{"formula": "a-SiO2 functionalized with OH at 4.1 groups/nm²", "case": "surface O atom (bonded to H and Si, and to Hf of the adsorbate; 0.6 Å below the adsorbate-free surface's top heavy atom) beside intact adsorbed Hf(OEt)4, coverage = 0.34/nm2", "xc": "r2SCAN ΔSCF on r2SCAN+rVV10 geometries", "remark": "its lab check passed, but had no case like this; one small patch, and a learned potential made the glass; the surface is metastable, as it has a lower form; at best metastable, as a reacted form is lower", "BE(O 1s) relative to E_vac of the surface prior to adsorption (single-line experimental calibration) [eV]": 539.40, "O 1s relative binding energy (substrate line set to zero) [eV]": 1.19, "ΔBE_initial(O 1s) vs. substrate peak [eV]": 0.92, "final-state (screening) contribution to the O 1s binding energy shift from the substrate line [eV]": 0.27}
{"formula": "Cl–Si(100)(2×1) with one Si–Cl bond per dimer atom", "case": "O atom (in C4H11O3P; bonded to H and P; donating an H bond to Cl; one of 2 alike) of reacted BuPO3H2 (bonded to the surface, from which Cl came loose), coverage = 0.42/nm2", "xc": "PBEsol ΔSCF on r2SCAN+rVV10 geometries", "remark": "its lab check passed, but had no case like this; other products may be lower", "BE(O 1s) relative to E_vac of the surface prior to adsorption (single-line experimental calibration) [eV]": 538.87}
{"formula": "monoclinic HfO2 with a fluorinated (001) face carrying bridging fluorine at an areal density of 7.6 nm⁻²", "case": "O atom (bonded to C; one of 4 alike) of intact adsorbed Mo(CO)6, coverage = 0.95/nm2", "xc": "HSE06 ΔSCF on r2SCAN+rVV10 geometries", "remark": "its lab check passed, but had no case like this; one of several forms of this termination; the surface is metastable, as it has a lower form", "BE(O 1s) relative to E_vac of the surface prior to adsorption (single-line experimental calibration) [eV]": 539.93, "O 1s relative binding energy (substrate line set to zero) [eV]": 3.45}
{"formula": "amorphous Ta2O5 with 4.7 OH per nm²", "case": "surface O atom (bonded to Ta, and to Al of the adsorbate; 1.2 Å below the adsorbate-free surface's top heavy atom) beside the adsorbed product of the step O-H* + O-AlMe2* → (O)2AlMe* + CH4 (earlier: AlMe3 monomer binds at O-H and loses Me as CH4), coverage 0.79 per nm²", "xc": "HSE06 ΔSCF on r2SCAN+rVV10 geometries", "remark": "its lab check passed, but had no case like this; one small patch, and a learned potential made the glass; the surface is metastable, as it has a lower form; the product may have lower forms", "BE(O 1s) relative to E_vac of the surface prior to adsorption (single-line experimental calibration) [eV]": 534.66, "O 1s relative binding energy (substrate line set to zero) [eV]": -0.65}
{"formula": "hydroxylated hexagonal La2O3(0001) with a surface OH concentration of 10.0 × 10¹⁴ cm⁻²", "case": "O atom (bonded to C, and to La of the surface; accepting an H bond from O) of intact adsorbed HCOOH, coverage = 0.83/nm2", "xc": "r2SCAN ΔSCF on r2SCAN+rVV10 geometries", "remark": "its lab check passed, but had no case like this; one of several forms of this termination; the surface is metastable, as it has a lower form; at best metastable, as a reacted form is lower; a bond of the surface opens; a little less sure, as it converged slowly", "BE(O 1s) relative to E_vac of the surface prior to adsorption (single-line experimental calibration) [eV]": 534.45}
{"formula": "clean Cu(100) surface", "case": "O atom (bonded to H and C, and to Cu of the surface; donating an H bond to O) of intact adsorbed acetylacetone (enol), coverage = 0.99/nm2", "xc": "RPBE ΔSCF on r2SCAN+rVV10 geometries", "remark": "its lab check passed, but had no case like this", "O 1s core-level binding energy (CLBE, Fermi-level reference, aligned to one measured peak) [eV]": 532.15}
{"formula": "hydroxylated alpha-phase Al2O3 (0001) with 15.3 × 10¹⁴ bridging OH groups per cm²", "case": "O atom (bonded to W; accepting an H bond from O) of intact adsorbed WOCl4, coverage = 0.73/nm2", "xc": "r2SCAN ΔSCF on r2SCAN+rVV10 geometries", "remark": "its lab check passed, but had no case like this; a bond of the surface opens; less sure, as electrons probably drifted into a level that the hole pulls down", "BE(O 1s) relative to E_vac of the surface prior to adsorption (single-line experimental calibration) [eV]": 535.63, "O 1s relative binding energy (substrate line set to zero) [eV]": 1.39, "final-state (screening) contribution to the O 1s binding energy shift from the substrate line [eV]": -1.22}
{"formula": "hydroxylated monoclinic ZrO2(-111), with 4.5 bridging OH per nm²", "case": "surface O atom (bonded to Zr, and to Hf of the adsorbate; accepting an H bond from O; 0.4 Å above the adsorbate-free surface's top heavy atom) beside the adsorbed product of the step O-Hf(NMe2)3* + H2O → O-Hf(NMe2)2(OH)* + HNMe2 (earlier: Hf(NMe2)4 binds at O-H and loses NMe2 as HNMe2), coverage 0.75 per nm²", "xc": "PBEsol ΔSCF on r2SCAN+rVV10 geometries", "remark": "its lab check passed, but had no case like this; the product may have lower forms", "BE(O 1s) relative to E_vac of the surface prior to adsorption (single-line experimental calibration) [eV]": 534.75, "O 1s relative binding energy (substrate line set to zero) [eV]": -0.08}
{"formula": "pristine Cu2O(111)", "case": "O atom (in C13H17HfO; bonded to C and Hf) of reacted Hf(MeCp)2Me(OMe) (split into C13H17HfO (on O) and CH3 (on Cu)), coverage = 0.81/nm2", "xc": "PBEsol ΔSCF on r2SCAN+rVV10 geometries", "remark": "its lab check passed, but had no case like this; another termination may be more stable; the surface is metastable, as it has a lower form; includes a rearrangement of the slab; other products may be lower; less sure, as electrons probably drifted into a level that the hole pulls down", "BE(O 1s) relative to E_vac of the surface prior to adsorption (single-line experimental calibration) [eV]": 536.48, "O 1s relative binding energy (substrate line set to zero) [eV]": 0.47}
{"formula": "bare Ir(111)", "case": "O atom (in C5H7O2; bonded to C, and to Ir of the surface; O-C 1.26 Å, O-surface Ir 2.16 Å) of the adsorbed product of the step Cu(acac)2 → Cu(acac)* + acac*, coverage 0.98 per nm²", "xc": "r2SCAN ΔSCF on r2SCAN+rVV10 geometries", "remark": "its lab check passed, but had no case like this; the product may have lower forms", "O 1s core-level binding energy (CLBE, Fermi-level reference, aligned to one measured peak) [eV]": 531.03}
{"formula": "β-Si3N4(0001) with 6.0 NH2 and 6.0 NH per nm²", "case": "O atom (in a molecule with no bond to the surface; bonded to C; accepting an H bond from N) of intact adsorbed tBuCOOH, coverage 0.67 per nm²", "xc": "HSE06 ΔSCF on r2SCAN+rVV10 geometries", "remark": "its lab check passed, but had no case like this", "BE(O 1s) relative to E_vac of the surface prior to adsorption (single-line experimental calibration) [eV]": 535.62}
{"formula": "hydroxylated (111) surface of bixbyite-type Y2O3 with a bridging OH coverage of 3.1 nm⁻²", "case": "O atom (in ClMoO2; bonded to Mo, and to Y of the surface) of reacted MoO2Cl2 (split into ClMoO2 (on O and Y) and Cl (on Y)), coverage = 0.52/nm2", "xc": "r2SCAN ΔSCF on r2SCAN+rVV10 geometries", "remark": "its lab check passed, but had no case like this; other products may be lower", "BE(O 1s) relative to E_vac of the surface prior to adsorption (single-line experimental calibration) [eV]": 534.11, "O 1s relative binding energy (substrate line set to zero) [eV]": 1.22, "ΔBE_initial(O 1s) vs. substrate peak [eV]": 1.44, "final-state (screening) contribution to the O 1s binding energy shift from the substrate line [eV]": -0.22}
{"formula": "W(110)/a-HfO2/W(110) MIM structure with 6.2 added oxygen atoms per nm²", "case": "added O atom (bonded to 3 W at 2.03 to 2.08 Å; 1.3 Å outside the electrode's outer plane) at interstitial O (1.3 Å outside the electrode's outer plane) in a stack", "xc": "LAK ΔSCF on r2SCAN geometries", "remark": "atoms' shifts narrowly missed their lab check; one small model of the interface; the stack has a lower, rebuilt form; includes a wider rearrangement of the stack; the oxide's binding energies are probably too high", "O 1s XPS peak position in binding energy (EF = 0, calibrated to one measured peak) [eV]": 530.52}
{"formula": "orthorhombic Hf0.5Zr0.5O2 film between (001)-oriented tungsten electrodes, with 6.0 extra oxygen atoms per square nanometer", "case": "O atom (bonded to 1 Hf at 2.05 Å and 2 W at 2.07 to 2.14 Å; 0.1 Å from the defect's centre; 1.4 Å outside the electrode's outer plane that the polarization points away from) at an O vacancy (1.4 Å outside the electrode's outer plane that the polarization points away from) in a stack", "xc": "r2SCAN ΔSCF", "remark": "atoms' shifts narrowly missed their lab check; one small model of the interface; the stack has a lower, rebuilt form; atoms move off their sites; the defect has rebonded away from its first site; the oxide's binding energies are probably too high", "O 1s XPS peak position in binding energy (EF = 0, calibrated to one measured peak) [eV]": 530.54}
{"formula": "hydroxylated wurtzite ZnO(0001) (5.6 bridging OH/nm²)", "case": "surface O atom (bonded to Zn, and to Sn of the adsorbate; 0.5 Å above the adsorbate-free surface's top heavy atom) beside the adsorbed product of the step O-H* + SnBr4 → O-SnBr3* + HBr, coverage = 0.92/nm2", "xc": "PBEsol ΔSCF on r2SCAN+rVV10 geometries", "remark": "its lab check passed, but had no case like this; the slab has an unscreened polarization field; the slab's own field lowers the top's lines by roughly 0.2 eV against the substrate's; the product may have lower forms", "BE(O 1s) relative to E_vac of the surface prior to adsorption (single-line experimental calibration) [eV]": 532.76, "O 1s relative binding energy (substrate line set to zero) [eV]": -0.76}
{"formula": "OH-terminated anatase TiO2(001) (4.7 terminal OH nm⁻²)", "case": "surface O atom (bonded to 2 Ti, and to Mo of the adsorbate; 0.9 Å below the adsorbate-free surface's top heavy atom) beside intact adsorbed MoO2Cl2, coverage = 0.78/nm2", "xc": "r2SCAN ΔSCF on r2SCAN+rVV10 geometries", "remark": "its lab check passed, but had no case like this; the real surface's full reconstruction is left out", "BE(O 1s) relative to E_vac of the surface prior to adsorption (single-line experimental calibration) [eV]": 536.47, "O 1s relative binding energy (substrate line set to zero) [eV]": 0.82, "ΔBE_initial(O 1s) vs. substrate peak [eV]": 0.59, "final-state (screening) contribution to the O 1s binding energy shift from the substrate line [eV]": 0.23}